First-principles data

compound  symmetry  system  functional  remark  result
Al3AgSb2Te2  P-4m2, No. 115  carriers: holes  PBEsol, with HSE06's band energies  -  μp along the axis of maximum hole mobility, from full matrix elements 460 cm² V⁻¹ s⁻¹; hole mobility perpendicular to the c axis in a tetragonal, trigonal or hexagonal crystal 460 cm² V⁻¹ s⁻¹; mobility of holes in the c direction for tetragonal, trigonal or hexagonal symmetry 300 cm² V⁻¹ s⁻¹; μ(m*_DOS/m0)^(3/2) for holes 90 cm² V⁻¹ s⁻¹; τm (holes) 110 fs; abs(S) at nh = 10¹⁸ cm⁻³ (same model) 340 uV/K
delafossite copper indium oxide  -  carriers: holes  PBEsol, with HSE06's band energies  -  μp along the axis of maximum hole mobility, from full matrix elements 15 cm² V⁻¹ s⁻¹; hole mobility perpendicular to the c axis in a tetragonal, trigonal or hexagonal crystal 15 cm² V⁻¹ s⁻¹; mobility of holes in the c direction for tetragonal, trigonal or hexagonal symmetry 2 cm² V⁻¹ s⁻¹; density-of-states-mass-weighted hole mobility 320 cm² V⁻¹ s⁻¹; τm (holes) 15 fs; abs(S) at nh = 10¹⁸ cm⁻³ (same model) 700 uV/K
half-Heusler ScNiSb  F-43m  carriers: holes  PBEsol, with HSE06's band energies  -  μp along the axis of maximum hole mobility, from full matrix elements 570 cm² V⁻¹ s⁻¹; μ(m*_DOS/m0)^(3/2) for holes 300 cm² V⁻¹ s⁻¹; τm (holes) 130 fs; abs(S) at nh = 10¹⁸ cm⁻³ (same model) 410 uV/K; relative contribution of acoustic modes to the resistivity of holes, to the nearest 5% 15 %; m*_DOS,h (HSE06 bands) 0.66 mₑ
Zn3MgSe4  I-42m, No. 121  carriers: holes  PBEsol, with HSE06's band energies  -  μp along the axis of maximum hole mobility, from full matrix elements 57 cm² V⁻¹ s⁻¹; hole mobility perpendicular to the c axis in a tetragonal, trigonal or hexagonal crystal 57 cm² V⁻¹ s⁻¹; mobility of holes in the c direction for tetragonal, trigonal or hexagonal symmetry 57 cm² V⁻¹ s⁻¹; μ(m*_DOS/m0)^(3/2) for holes 71 cm² V⁻¹ s⁻¹; τm (holes) 25 fs; abs(S) at nh = 10¹⁸ cm⁻³ (same model) 470 uV/K
WMoTe4  P-6m2  carriers: holes  PBEsol, with HSE06's band energies  -  μp along the axis of maximum hole mobility, from full matrix elements 790 cm² V⁻¹ s⁻¹; basal-plane hole mobility 780 cm² V⁻¹ s⁻¹; mobility of holes in the c direction for tetragonal, trigonal or hexagonal symmetry 790 cm² V⁻¹ s⁻¹; μ(m*_DOS/m0)^(3/2) for holes 310 cm² V⁻¹ s⁻¹; τm (holes) 260 fs; abs(S) at nh = 10¹⁸ cm⁻³ (same model) 350 uV/K
MoWSe2S2  P-6m2, No. 187  carriers: holes  PBEsol, with HSE06's band energies  -  μp along the axis of maximum hole mobility, from full matrix elements 920 cm² V⁻¹ s⁻¹; basal-plane hole mobility 920 cm² V⁻¹ s⁻¹; mobility of holes in the c direction for tetragonal, trigonal or hexagonal symmetry 200 cm² V⁻¹ s⁻¹; μ(m*_DOS/m0)^(3/2) for holes 580 cm² V⁻¹ s⁻¹; τm (holes) 240 fs; abs(S) at nh = 10¹⁸ cm⁻³ (same model) 430 uV/K
InGa3Se4  P3m1  carriers: holes  PBEsol, with HSE06's band energies  -  μp along the axis of maximum hole mobility, from full matrix elements 230 cm² V⁻¹ s⁻¹; hole mobility perpendicular to the c axis in a tetragonal, trigonal or hexagonal crystal 34 cm² V⁻¹ s⁻¹; mobility of holes in the c direction for tetragonal, trigonal or hexagonal symmetry 230 cm² V⁻¹ s⁻¹; μ(m*_DOS/m0)^(3/2) for holes 61 cm² V⁻¹ s⁻¹; τm (holes) 24 fs; abs(S) at nh = 10¹⁸ cm⁻³ (same model) 410 uV/K
zinc-blende cadmium(II) selenide  -  carriers: holes  PBEsol, with HSE06's band energies  -  μp along the axis of maximum hole mobility, from full matrix elements 52 cm² V⁻¹ s⁻¹; μ(m*_DOS/m0)^(3/2) for holes 62 cm² V⁻¹ s⁻¹; τm (holes) 23 fs; abs(S) at nh = 10¹⁸ cm⁻³ (same model) 480 uV/K; relative contribution of acoustic modes to the resistivity of holes, to the nearest 5% 10 %; m*_DOS,h (HSE06 bands) 1.11 mₑ
CuPN2  I-42d, No. 122  carriers: holes  PBEsol, with HSE06's band energies  -  μp along the axis of maximum hole mobility, from full matrix elements 15 cm² V⁻¹ s⁻¹; hole mobility perpendicular to the c axis in a tetragonal, trigonal or hexagonal crystal 15 cm² V⁻¹ s⁻¹; mobility of holes in the c direction for tetragonal, trigonal or hexagonal symmetry 10 cm² V⁻¹ s⁻¹; μ(m*_DOS/m0)^(3/2) for holes 200 cm² V⁻¹ s⁻¹; τm (holes) 20 fs; abs(S) at nh = 10¹⁸ cm⁻³ (same model) 670 uV/K
3R-MoS2  R3m  carriers: holes  PBEsol, with HSE06's band energies  -  μp along the axis of maximum hole mobility, from full matrix elements 550 cm² V⁻¹ s⁻¹; basal-plane hole mobility 550 cm² V⁻¹ s⁻¹; mobility of holes in the c direction for tetragonal, trigonal or hexagonal symmetry 250 cm² V⁻¹ s⁻¹; μ(m*_DOS/m0)^(3/2) for holes 210 cm² V⁻¹ s⁻¹; τm (holes) 160 fs; abs(S) at nh = 10¹⁸ cm⁻³ (same model) 400 uV/K
AlVO4 (aluminum orthovanadate)  Cmcm, No. 63  carriers: holes  PBEsol, with HSE06's band energies  -  μp along the axis of maximum hole mobility, from full matrix elements 36 cm² V⁻¹ s⁻¹; μ(m*_DOS/m0)^(3/2) for holes 71 cm² V⁻¹ s⁻¹; τm (holes) 27 fs; abs(S) at nh = 10¹⁸ cm⁻³ (same model) 530 uV/K; relative contribution of acoustic modes to the resistivity of holes, to the nearest 5% 5 %; m*_DOS,h (HSE06 bands) 2.02 mₑ
w-boron nitride  P63mc, No. 186  carriers: holes  PBEsol, with HSE06's band energies  -  μp along the axis of maximum hole mobility, from full matrix elements 610 cm² V⁻¹ s⁻¹; hole mobility perpendicular to the c axis in a tetragonal, trigonal or hexagonal crystal 610 cm² V⁻¹ s⁻¹; mobility of holes in the c direction for tetragonal, trigonal or hexagonal symmetry 390 cm² V⁻¹ s⁻¹; μ(m*_DOS/m0)^(3/2) for holes 700 cm² V⁻¹ s⁻¹; τm (holes) 280 fs; abs(S) at nh = 10¹⁸ cm⁻³ (same model) 500 uV/K
zinc-blende beryllium selenide  -  carriers: holes  PBEsol, with HSE06's band energies  -  μp along the axis of maximum hole mobility, from full matrix elements 260 cm² V⁻¹ s⁻¹; μ(m*_DOS/m0)^(3/2) for holes 220 cm² V⁻¹ s⁻¹; τm (holes) 82 fs; abs(S) at nh = 10¹⁸ cm⁻³ (same model) 430 uV/K; relative contribution of acoustic modes to the resistivity of holes, to the nearest 5% 25 %; m*_DOS,h (HSE06 bands) 0.90 mₑ
Be3ZnSe4  P-43m, No. 215  carriers: holes  PBEsol, with HSE06's band energies  -  μp along the axis of maximum hole mobility, from full matrix elements 130 cm² V⁻¹ s⁻¹; μ(m*_DOS/m0)^(3/2) for holes 140 cm² V⁻¹ s⁻¹; τm (holes) 48 fs; abs(S) at nh = 10¹⁸ cm⁻³ (same model) 450 uV/K; relative contribution of acoustic modes to the resistivity of holes, to the nearest 5% 15 %; m*_DOS,h (HSE06 bands) 1.03 mₑ
PtZrSi  F-43m, No. 216  carriers: holes  PBEsol, with HSE06's band energies  -  μp along the axis of maximum hole mobility, from full matrix elements 130 cm² V⁻¹ s⁻¹; μ(m*_DOS/m0)^(3/2) for holes 210 cm² V⁻¹ s⁻¹; τm (holes) 61 fs; abs(S) at nh = 10¹⁸ cm⁻³ (same model) 490 uV/K; relative contribution of acoustic modes to the resistivity of holes, to the nearest 5% 20 %; m*_DOS,h (HSE06 bands) 1.37 mₑ
chalcopyrite BeCN2  -  carriers: holes  PBEsol, with HSE06's band energies  -  μp along the axis of maximum hole mobility, from full matrix elements 1000 cm² V⁻¹ s⁻¹; hole mobility perpendicular to the c axis in a tetragonal, trigonal or hexagonal crystal 960 cm² V⁻¹ s⁻¹; mobility of holes in the c direction for tetragonal, trigonal or hexagonal symmetry 1000 cm² V⁻¹ s⁻¹; μ(m*_DOS/m0)^(3/2) for holes 490 cm² V⁻¹ s⁻¹; τm (holes) 380 fs; abs(S) at nh = 10¹⁸ cm⁻³ (same model) 400 uV/K
Al2MgSi4C6  P-3m1, No. 164  carriers: holes  PBEsol, with HSE06's band energies  -  μp along the axis of maximum hole mobility, from full matrix elements 17 cm² V⁻¹ s⁻¹; hole mobility perpendicular to the c axis in a tetragonal, trigonal or hexagonal crystal 17 cm² V⁻¹ s⁻¹; mobility of holes in the c direction for tetragonal, trigonal or hexagonal symmetry 0.0 cm² V⁻¹ s⁻¹; μ(m*_DOS/m0)^(3/2) for holes 140 cm² V⁻¹ s⁻¹; τm (holes) 18 fs; abs(S) at nh = 10¹⁸ cm⁻³ (same model) 620 uV/K
GeSi7C8  C2, No. 5  -  PBEsol, with HSE06's band energies  not converged  μp along the axis of maximum hole mobility, from full matrix elements 280 cm² V⁻¹ s⁻¹
CdBe5Se6  Cm  carriers: holes  PBEsol, with HSE06's band energies  -  μp along the axis of maximum hole mobility, from full matrix elements 240 cm² V⁻¹ s⁻¹; μ(m*_DOS/m0)^(3/2) for holes 67 cm² V⁻¹ s⁻¹; τm (holes) 48 fs; abs(S) at nh = 10¹⁸ cm⁻³ (same model) 400 uV/K; relative contribution of acoustic modes to the resistivity of holes, to the nearest 5% 5 %; m*_DOS,h (HSE06 bands) 0.60 mₑ
rock-salt SrTe  Fm-3m  carriers: holes  PBEsol, with HSE06's band energies  -  μp along the axis of maximum hole mobility, from full matrix elements 44 cm² V⁻¹ s⁻¹; μ(m*_DOS/m0)^(3/2) for holes 30 cm² V⁻¹ s⁻¹; τm (holes) 14 fs; abs(S) at nh = 10¹⁸ cm⁻³ (same model) 440 uV/K; relative contribution of acoustic modes to the resistivity of holes, to the nearest 5% 0.00 %; m*_DOS,h (HSE06 bands) 0.77 mₑ
Bi2TeSe2  P-3m1, No. 164  carriers: holes  PBEsol, with HSE06's band energies  -  μp along the axis of maximum hole mobility, from full matrix elements 18 cm² V⁻¹ s⁻¹; hole mobility perpendicular to the c axis in a tetragonal, trigonal or hexagonal crystal 18 cm² V⁻¹ s⁻¹; mobility of holes in the c direction for tetragonal, trigonal or hexagonal symmetry 16 cm² V⁻¹ s⁻¹; density-of-states-mass-weighted hole mobility 60 cm² V⁻¹ s⁻¹; τm (holes) 9 fs; abs(S) at nh = 10¹⁸ cm⁻³ (same model) 550 uV/K
alpha-vanadia  -  carriers: holes  PBEsol, with HSE06's band energies  -  μp along the axis of maximum hole mobility, from full matrix elements 12 cm² V⁻¹ s⁻¹; μ(m*_DOS/m0)^(3/2) for holes 75 cm² V⁻¹ s⁻¹; τm (holes) 10 fs; abs(S) at nh = 10¹⁸ cm⁻³ (same model) 640 uV/K; relative contribution of acoustic modes to the resistivity of holes, to the nearest 5% 15 %; m*_DOS,h (HSE06 bands) 5.02 mₑ
SnAl2Te  I-42d, No. 122  carriers: holes  PBEsol, with HSE06's band energies  -  μp along the axis of maximum hole mobility, from full matrix elements 230 cm² V⁻¹ s⁻¹; hole mobility perpendicular to the c axis in a tetragonal, trigonal or hexagonal crystal 220 cm² V⁻¹ s⁻¹; mobility of holes in the c direction for tetragonal, trigonal or hexagonal symmetry 230 cm² V⁻¹ s⁻¹; density-of-states-mass-weighted hole mobility 130 cm² V⁻¹ s⁻¹; τm (holes) 66 fs; abs(S) at nh = 10¹⁸ cm⁻³ (same model) 420 uV/K
In2GaAlTe4  P3m1  carriers: holes  PBEsol, with HSE06's band energies  -  μp along the axis of maximum hole mobility, from full matrix elements 290 cm² V⁻¹ s⁻¹; hole mobility perpendicular to the c axis in a tetragonal, trigonal or hexagonal crystal 97 cm² V⁻¹ s⁻¹; mobility of holes in the c direction for tetragonal, trigonal or hexagonal symmetry 290 cm² V⁻¹ s⁻¹; μ(m*_DOS/m0)^(3/2) for holes 52 cm² V⁻¹ s⁻¹; τm (holes) 32 fs; abs(S) at nh = 10¹⁸ cm⁻³ (same model) 360 uV/K
AlInAs2  R3m, No. 160  carriers: holes  PBEsol, with HSE06's band energies  -  μp along the axis of maximum hole mobility, from full matrix elements 580 cm² V⁻¹ s⁻¹; hole mobility perpendicular to the c axis in a tetragonal, trigonal or hexagonal crystal 580 cm² V⁻¹ s⁻¹; mobility of holes in the c direction for tetragonal, trigonal or hexagonal symmetry 120 cm² V⁻¹ s⁻¹; μ(m*_DOS/m0)^(3/2) for holes 98 cm² V⁻¹ s⁻¹; τm (holes) 87 fs; abs(S) at nh = 10¹⁸ cm⁻³ (same model) 330 uV/K
K2Sn2O3  I213  carriers: holes  PBEsol, with HSE06's band energies  -  μp along the axis of maximum hole mobility, from full matrix elements 210 cm² V⁻¹ s⁻¹; μ(m*_DOS/m0)^(3/2) for holes 27 cm² V⁻¹ s⁻¹; τm (holes) 32 fs; abs(S) at nh = 10¹⁸ cm⁻³ (same model) 280 uV/K; relative contribution of acoustic modes to the resistivity of holes, to the nearest 5% 0.00 %; m*_DOS,h (HSE06 bands) 0.25 mₑ
Th3As4  I-43d, No. 220  carriers: holes  PBEsol, with HSE06's band energies  -  μp along the axis of maximum hole mobility, from full matrix elements 140 cm² V⁻¹ s⁻¹; μ(m*_DOS/m0)^(3/2) for holes 250 cm² V⁻¹ s⁻¹; τm (holes) 39 fs; abs(S) at nh = 10¹⁸ cm⁻³ (same model) 480 uV/K; relative contribution of acoustic modes to the resistivity of holes, to the nearest 5% 5 %; m*_DOS,h (HSE06 bands) 1.47 mₑ